Simulation summary

SnS₂, two-dimensional crystal, double layer, interlayer rotation 180°, S at the Sn top site | revPBE+D3 | binding energy of the two layers: 0.336 J/m²